DFT results

compound	space group	case	functional	volume [Å³ per atom]
tetragonal thallium niobium oxide Tl3NbO4	I-42m	-	HSE06 hybrid DFT	23
Cd2Mg6S5Te3	P3m1	-0.5% biaxial strain in the (0001) plane	r2SCAN meta-GGA	27
CuNi3Sn3	Cm	-	DFT (PBEsol)	16
monoclinic Pb5SSe4	C2/m	+2% biaxial strain parallel to (001)	GFN1-xTB (tight binding)	26